Calculated properties

* barium neptunium zirconium oxide Ba<sub>2</sub>NpZrO<sub>6</sub> (C2/m, monoclinic): r²SCAN effective mass of holes in the a direction 8.4 m_e, m<sub>h</sub>* along b 8.6 m_e
* lanthanum magnesium gold phosphide LaMgAuP<sub>2</sub> (P3m1, trigonal): r²SCAN m* of holes parallel to the (001) plane 0.31 m_e, hole effective mass along the c axis 0.70 m_e
* lithium bismuth indium oxide Li<sub>4</sub>BiInO<sub>6</sub> (C2, monoclinic): r²SCAN effective hole mass along a direction tilted 15° from the normal to the a–b plane 1.9 m_e, m<sub>h</sub>* along b 3.2 m_e, effective hole mass along a direction 15° from the a axis 4.4 m_e
* antimony(V) fluoride (SbF<sub>5</sub>) (C2/c, monoclinic): r2SCAN+rVV10 m<sub>h</sub>* along b 14 m_e, hole effective mass at 10° from the a* axis 15 m_e, hole effective mass m<sub>h</sub>* at 10° from [001] 29 m_e
* strontium tantalum oxynitride (SrTaO<sub>2</sub>N) (Ama2, orthorhombic): r²SCAN effective mass of holes in the a direction 0.67 m_e, m<sub>h</sub>* along b 0.98 m_e, hole effective mass along the c axis 35 m_e
* francium vanadium bromide FrVBr<sub>3</sub> (P6<sub>3</sub>/mmc, hexagonal): r2SCAN+U+rVV10 m* of holes parallel to the (001) plane 14 m_e, hole effective mass along the c axis 5.3 m_e
* lithium tantalum rhodium antimonide LiTa<sub>3</sub>Rh<sub>4</sub>Sb<sub>4</sub> (I-42m, tetragonal): r²SCAN m* of holes parallel to the (001) plane 0.50 m_e, hole effective mass along the c axis 21 m_e
* K<sub>3</sub>Ge<sub>2</sub>Nb<sub>3</sub>O<sub>13</sub> (P-62m, hexagonal): r²SCAN m* of holes parallel to the (001) plane 20 m_e, hole effective mass along the c axis 4.2 m_e
* Na3CeU2Se6 (C2/m): r2SCAN+rVV10 effective mass of holes in the a direction 2.0 m_e, m<sub>h</sub>* along b 2.1 m_e, effective mass of holes along c* 37 m_e
* Ba<sub>8</sub>As<sub>4</sub>Br<sub>3</sub>Cl (R-3m, rhombohedral): r2SCAN+rVV10 m* of holes parallel to the (001) plane 3.2 m_e, hole effective mass along the c axis 11 m_e
* Al2 Cl8 Ga1 In1 (P-3m1, #164): r2SCAN+rVV10 m* of holes parallel to the (001) plane 4.6 m_e, hole effective mass along the c axis 8.8 m_e
* GaSbS<sub>3</sub> (Pnma, orthorhombic): r2SCAN+rVV10 m<sub>h</sub>* along b 0.54 m_e, effective mass of holes in the a direction 2.4 m_e, hole effective mass along the c axis 7.6 m_e
* Cs3UI2Cl6 (#12): r2SCAN+U m<sub>h</sub>* along b 4.4 m_e, hole effective mass along the c axis 5.6 m_e, effective mass of holes in the a direction 33 m_e
* YSc3Se6 (P21/m): r²SCAN effective hole mass along a direction 18° from the a axis 0.35 m_e, m<sub>h</sub>* along b 1.9 m_e, effective hole mass along a direction tilted 18° from the normal to the a–b plane 2.1 m_e
* C<sub>6</sub>H<sub>14</sub>Bi<sub>2</sub>I<sub>8</sub>N<sub>2</sub>O<sub>4</sub>S<sub>2</sub> (P2<sub>1</sub>, monoclinic): r2SCAN+rVV10 m<sub>h</sub>* along b 1.8 m_e, hole effective mass at 11° from the a* axis 2.9 m_e, hole effective mass m<sub>h</sub>* at 11° from [001] 11 m_e
* BiMn2O6 (P-31m): r2SCAN+U m* of holes parallel to the (001) plane 2.2 m_e, hole effective mass along the c axis 4.4 m_e
* lithium barium nitride Li<sub>4</sub>BaN<sub>2</sub> (I4<sub>1</sub>/amd, tetragonal): r²SCAN m* of holes parallel to the (001) plane 5.1 m_e, hole effective mass along the c axis 2.3 m_e
* iron zirconium tantalum oxide FeZrTaO<sub>6</sub> (P4<sub>2</sub>nm, tetragonal): r2SCAN+U m* of holes parallel to the (001) plane 2.0 m_e, hole effective mass along the c axis 2.4 m_e
* K6BaO4 (P63mc): r²SCAN m* of holes parallel to the (001) plane 8.5 m_e
* SrBi<sub>6</sub>O<sub>4</sub>(PO<sub>4</sub>)<sub>4</sub> (P-1, triclinic): r²SCAN hole effective mass along a direction 23° from [101] 3.9 m_e, hole effective mass along a direction 8° from [10−1] 5.5 m_e, m<sub>h</sub>* (12° from b) 7.6 m_e
* Ag2F5 (C2/m): r²SCAN effective mass of holes in the a direction 0.48 m_e, effective mass of holes along c* 5.9 m_e, m<sub>h</sub>* along b 17 m_e
* thallium vanadium chloride Tl<sub>3</sub>VCl<sub>7</sub> (Cm, monoclinic): r2SCAN+U+rVV10 hole effective mass along the c axis 0.51 m_e, m<sub>h</sub>* along b 3.9 m_e, hole effective mass perpendicular to the bc plane 12 m_e
* barium lanthanum selenide BaLa<sub>2</sub>Se<sub>4</sub> (Pnma, orthorhombic): r2SCAN+rVV10 effective mass of holes in the a direction 0.72 m_e, m<sub>h</sub>* along b 1.6 m_e, hole effective mass along the c axis 2.4 m_e
* calcium magnesium indium chloride CaMgIn<sub>2</sub>Cl<sub>6</sub> (R-3, rhombohedral): r2SCAN+rVV10 m* of holes parallel to the (001) plane 2.4 m_e, hole effective mass along the c axis 1.1 m_e